Simulation summary

compound  symmetry  system  functional  remark  result
m-HfO2(-111) fluorinated to 18.3 F per nm²  -  ligand transfer F* + CH3COOH → CH3COO* + HF, which hands CH3COO to a top Hf atom (originally bonded to 5 F and 3 O), 1.31 nm² cell  r2SCAN+rVV10  other bonds change too; the saddle may be that of another motion; the starting site has a lower form; the surface is metastable, as it has a lower form  zero-point correction to the activation barrier (from the adsorbed state) -0.07 eV; zero-point correction to the transition-state energy (relative to the separated reactants) 0.00 eV
Si0.5Ge0.5(100) with Si–OH and Ge–H on each Si–Ge dimer, placed on alternate sides of the dimer row  -  reaction O-H* + SiH3(NiPr2) → O-SiH3* + HNiPr2 (first ligand exchange), 1.22 nm² cell  transition-state theory on ωB97M-V//r2SCAN+rVV10 with a CCSD(T) cluster correction  r2SCAN+rVV10 missed its lab check on barriers; one random arrangement of the alloy  log10 of the rate constant of crossing the barrier in s⁻¹ (from the adsorbed state, 100 °C) 5.6; log10 of the rate constant of crossing the barrier in s⁻¹ (from the adsorbed state, 200 °C) 7.0; log10 of the rate constant of crossing the barrier in s⁻¹ (from the adsorbed state, 300 °C) 7.8; log10 of the rate constant of crossing the barrier in s⁻¹ (from the adsorbed state, 400 °C) 8.5
amorphous In-Zn-O with In:Zn = 1:2  -  Zn atom (bonded to 4 O at 1.94 to 2.02 Å), defect-free, quenched sample 3  LAK on r2SCAN geometries  such values missed their lab check; a learned potential made the glass  quadrupole coupling C_Q of ⁶⁷Zn 16.9 MHz
interstitially incorporated N2 molecule in amorphous gallium-zinc oxide (Ga:Zn molar ratio of 1:5)  -  Fermi level at the conduction band minimum, against N2 gas  DFT-r2SCAN  a learned potential made the glass; not checked against measurements; without dispersion  standard deviation over sites beside voids of the formation energy (charge 0) 0.35 eV
2H-WS2  P63/mmc  Cl on S's site next to interstitial H, 2H polytype, at the measured lattice, charge -1, Cs symmetry, local vibrational mode: the 4th highest of 5, mostly of atoms other than the defect's H, in a phonon gap  DFT-r2SCAN  its lab check passed, but had no case like this  harmonic wavenumber 263 cm-1; harmonic wavenumber (³⁷Cl in place of ³⁵Cl at a Cl 2.06 Å from the defect's H) 257 cm-1
regular Si-Si bond with 2 added F atoms near the SiO2/Si0.75Ge0.25(001) interface, Si0.75Ge0.25 strained to Si  -  1.6 Å into the Si0.75Ge0.25 from interface 1  DFT-r2SCAN  one site in one model; its depth differs with its charge; not checked against measurements  binding energy (positive if bound) relative to 2 free F atoms (charge 0 before and after) 9.74 eV; binding energy (positive if bound) relative to 2 free F atoms (Fermi level at the VBM of Si0.75Ge0.25) 9.74 eV; binding energy (positive if bound) relative to 2 free F atoms (Fermi level at mid-gap of Si0.75Ge0.25) 9.74 eV; binding energy (positive if bound) relative to 2 free F atoms (Fermi level at the CBM of Si0.75Ge0.25) 9.74 eV
amorphous In-Ga-Zn oxide (In:Ga:Zn = 3:2:1)  -  O atom (bonded to 2 In and 1 Ga; 3.15 Å from the defect) at interstitial H (charge -1; as H on metal; nearest metals In at 1.8 Å, Zn at 2.1 Å, Ga at 2.7 Å, Zn at 3.1 Å and Ga at 3.5 Å)  DFT-r2SCAN  such values missed their lab check; a learned potential made the glass; usually not the lowest form at this charge  quadrupole coupling C_Q of ¹⁷O 5.71 MHz; field-gradient asymmetry η 0.23
reaction HCl* → Cl* + H* on Si-terminated PtSi(011) (axes b < a < c) precovered with 10.1 F per nm²  -  1.58 nm² cell  r2SCAN+rVV10//rev-vdW-DF2  the same calculation in rev-vdW-DF2 missed its lab check on clean surfaces' barriers; the surface itself rearranges; the layer rearranges into a lower form than its reference; an adsorbed state may be short-lived; the layer has a lower arrangement that the search missed; the barrier may be far too high, as the path may not begin at the reactant's lowest pose; counts from the reactant's rearranged layer; the top may be too high, as its layer is in a higher form than the reactant's; may include a further rebuilding of the surface; the saddle is mainly another motion than the bond's breaking  activation barrier from the adsorbed reactant 0.49 eV
Si  -  defect pair of an antimony substitutional and a tellurium substitutional (SbSi–TeSi), net spin 0 μB at charge +3 and 1 μB at charge +2  HISS  the pair isn't bound at some charges; such values missed their lab check  emission width at 0 K (electron capture at charge +3) 0.13 eV
antipolar orthorhombic (Pbca) HfO2 with Y on 6.25% of the cation sites and compensating vacancies on 1.56% of the O sites  -  clamped to the polar phase's (111) plane at -1% biaxial strain, in its own lowest orientation, one quasi-random Hf30Y2O63 cell  r2SCAN+rVV10  not checked against measurements  energy relative to the polar Pca21 film -15.7 meV per formula unit
In on Si's site near the interface of pseudomorphic Si0.75Ge0.25 on Si(001)  -  2.1 Å into the Si0.75Ge0.25 from interface 1, at a site bonded to 4 Si  DFT-HSE06  one site in one model  net spin moment (charge state -1) 0.00 μB; length of the In atom's shortest bond, to Si (charge state -1) 2.515 Å; intrinsic atomic orbital (IAO) charge of the In atom (charge state -1) -0.10 e
Ge wet-etch step modeled by Ge-Ge cleavage of the Ge(GeH3)(OH)F-GeH3 cluster with F⁻(aq)  -  3 further explicit waters, etchant at 1 mol/L, associative path  LC-ωPBE-D3(BJ)/SMD//B3LYP-D4  this method missed its lab check  Gibbs energy of the product complex relative to the separated reactants (25 °C) 8.2 kJ/mol
reaction CH2CC* → CHCC* + H* on Al-terminated D023-ZrAl3(110)  -  -  harmonic transition-state theory on rev-vdW-DF2  this method missed its lab check on barriers; a lower minimum than the products' lies just after the saddle  log10 of the backward rate constant in s⁻¹ (300 °C, per site at unit coverages) 2.8
hafnon (HfSiO4)  -  defect pair of a substitutional fluorine impurity at the oxygen site and a substitutional phosphorus impurity at the silicon site (FO–PSi), charge -4, C1 symmetry, atom: the defect's F, with 2 Hf and 4 O as neighbours  DFT-r2SCAN  -  single-atom (Einstein) wavenumber (stiffest axis, with all other atoms held) 442 cm-1; single-atom (Einstein) wavenumber (middle axis, with all other atoms held) 386 cm-1; single-atom (Einstein) wavenumber (softest axis, with all other atoms held) 278 cm-1
non-polar orthorhombic (Pbcn) Hf0.5Zr0.5O2 with S on 6.25% of the anion sites  -  stress-free, one quasi-random Hf16Zr16O60S4 cell  HSE06 on r2SCAN+rVV10 geometries  not checked against measurements  energy relative to the polar Pca21 phase -26.5 meV per formula unit
α-Al2O3  R-3c  tantalum interstitial defect (Ta_i), charge +1, spin 1, about S6 symmetry, nucleus: Al with 6 O at 1.85 to 1.98 Å, 5.15 Å from the atom with the most spin, mean of 6 alike  DFT-HSE06  -  quadrupole coupling eQVzz/h of ²⁷Al 2.39 MHz; field-gradient asymmetry η 0.80; net spin on the atom (in its Voronoi cell) 0.000 electrons
HfCp(NMe2)3 adsorbed on bare hexagonal La2O3(0001)  -  coverage 0.83 per nm², intact  ωB97M-V//r2SCAN+rVV10  not checked against measurements  adsorption energy (negative if bound) -2.33 eV
the reaction IrF6* + Al* → IrF5* + AlF* on Al/Ir-terminated IrAl(110) precovered with 3.9 Al per nm²  -  1.02 nm² cell  rev-vdW-DF2  this method missed its lab check on clean surfaces' barriers; an adsorbed state may be short-lived; it may split as it lands; the saddle is mainly another motion than the bond's breaking; further bonds break past the saddle  activation barrier from the separately adsorbed reactants 0.35 eV
germanium–germanium bond cleavage of Ge(OGeH3)(GeH3)2–GeH3 by OH⁻ in water, modelling germanium under its native oxide  -  3 further explicit waters, etchant at 1 mol/L, direct path with no adduct  ωB97M-V/SMD//B3LYP-D4  this method missed its lab check; the change with temperature is unreliable; ωB97M-V's barriers for Ge and SiGe are far above those from measured etch rates  Gibbs energy barrier at 80 °C (largest rise from the reactants or any minimum reached first) 93.6 kJ/mol; log10 of the Eyring rate per bond in s⁻¹ (80 °C, 1 mol/L of etchant) -1.0
ZrO2 in the polar orthorhombic Pca2_1 phase  -  (101) film at -1% biaxial strain, uniform polarization reversal with the polar and spacer layers swapping roles  r2SCAN+rVV10  -  mean travel of the anions relative to the cations 0.594 Å; effective charge of an anion over its travel -1.98 e
Si-H bond of Si(SiH3)F2-H, a model cluster for silicon, oxidized by aqueous H2O2 in the presence of F⁻  -  3 further explicit waters, etchant at 1 mol/L, its parts already together, multistep oxidation  LC-ωPBE-D3(BJ)/SMD//B3LYP-D4  this method missed its lab check  Gibbs energy barrier at 25 °C (largest rise from the reactants or any minimum reached first, even off the path) 96.3 kJ/mol; log10 of the Eyring rate per bond in s⁻¹ (25 °C, 1 mol/L of preassociated etchant) -4.1
thermal ALD of Mo on Mo(111) using CpMo(CO)2(η3-C3H5) followed by HCOOH  -  doses: 10 Pa for 2 s then 100 Pa for 10 s, with 5 s purges  a mean-field microkinetic model on rev-vdW-DF2 (worse than guessing on published processes)  this model missed its lab check; the precursor already loosens a ligand as it lands; the model has no sink for the precursor's carbon, so any that stays limits growth; saturation is unsure, as dense layers rebuild the surface; no growth of Mo, with solid MoO2 favoured; that may be false, as this functional puts deposition too far uphill  net Mo growth per cycle (100 °C) 0.00 atoms/nm²
amorphous SiO2 slab bearing 4.1 OH per square nanometer of surface  -  band of the antisymmetric Si-O stretch of OH bonded to Si (mixed with the bend of OH bonded to Si; one mode per cell) at the reacting site before the step O-H* + (O)2Hf(C5H5)(NMe2)* → (O)3Hf(C5H5)* + HNMe2 (earlier: HfCp(NMe2)3 binds at O-H and loses NMe2 as HNMe2, then the grafted group loses NMe2 as HNMe2 to another O-H), 1.5 nm² cell  rev-vdW-DF2  such values missed their lab check in r2SCAN+rVV10; one small patch, and a learned potential made the glass  harmonic wavenumber 1020 cm-1
HNMe2 adsorbed on fluorinated wurtzite ZnO(0001), with 5.6 bridging F per nm²  -  coverage 0.92 per nm², intact  RPBE-D3//r2SCAN+rVV10  not checked against measurements; the slab has an unscreened polarization field; a bond of the surface opens  adsorption energy (negative if bound) -1.71 eV
β-Si3N4(0001) with 6.0 NH2/nm² and 6.0 NH/nm²  -  band of the C-O stretch of CO bonded to Ru (the lower in wavenumber of 2 such; one mode per cell) at the reacting site after the step Ru(chd)(CO)3 → Ru(chd)(CO)2* + CO (chd = 1,3-cyclohexadiene), 1.5 nm² cell  r2SCAN+rVV10  not checked against measurements; the product may have lower forms  infrared intensity (per cell, field normal to the surface) 0.4 km/mol
NbN  P-6m2  substitutional hafnium impurity at the niobium site (HfNb)  RPBE on r2SCAN geometries  not checked against measurements  solution energy (against bulk Hf and bulk Nb) -0.29 eV
one Cr atom on free-standing single-layer trigonal-prismatic (1H) MoS2 with one top-face S vacancy, at 4% biaxial tensile strain  -  where it lands from above  r2SCAN+rVV10  -  Bader charge of Cr 0.70 e; Hirshfeld moment of Cr 4.14 μB; net spin moment 4 μB; shortest Cr-Mo distance 2.70 Å
wurtzite AlN with Zn on 16.7% of the cation sites and Hf on 16.7% of the cation sites  -  (0001) film at -1% biaxial strain, one quasi-random Al32Zn8Hf8N48 cell, lowest unconstrained path found for polarization reversal in 48 formula units  r2SCAN+rVV10  not checked against measurements  switching barrier 79.1 meV per formula unit
[WO2(C7H4O3)(OH)(H2O)]⁻ in aqueous solution  -  distorted octahedral, singlet, ligand bound by 1 carboxyl O and 1 phenolic O; ligand, in any protonation state: salicylate  B3LYP-D4/C-PCM with no outer waters  -  bond length from W to the ligand's carboxyl O 2.026 Å; bond length from W to the ligand's phenolic O 2.049 Å; shortest bond length from W to oxo 1.741 Å; longest bond length from W to oxo 1.752 Å; bond length from W to hydroxide 1.935 Å; bond length from W to water 2.451 Å
Os2Al3  I4/mmm  free-standing (110) nanofilm (thickness 2.2 nm), 10 atomic layers, 300 K, current along [1-1-1]  DFT-r2SCAN  not checked against measurements  ballistic conductance per width 8.67 G₀/nm; ballistic conductance per cross-sectional area 0.306 ×10¹⁵ S/m²; ratio to the bulk's ballistic conductance per area 1.02; ratio to the bulk's conductivity (at the same constant relaxation time) 0.671
ordered GeSe0.75S0.25  P-1  substitutional tantalum impurity at the germanium site (TaGe), an ordered alloy, on the 2i site with 1 S + 2 Se neighbours at a mean 2.53 Å  r2SCAN+rVV10 with HSE06 band edges  -  zero phonon line (electron capture at charge +1) 0.80 eV
fully strained Si0.5Ge0.5 on Si(001)  -  Ge atom (bonded to 3 Si at 2.37 to 2.40 Å and 1 Ge at 2.44 Å; 3.9 Å from the defect's centre; 4.9 Å into the Si0.5Ge0.5 from the interface) at a Ge vacancy (charge 0; 2.1 Å into the Si0.5Ge0.5 from the interface) in a stack  r2SCAN ΔSCF on HSE06 geometries  atoms' shifts narrowly missed their lab check; one small model of the interface  core-level Ge 2p binding-energy shift (relative to the mean line inside the Si0.5Ge0.5 without the defect) -0.13 eV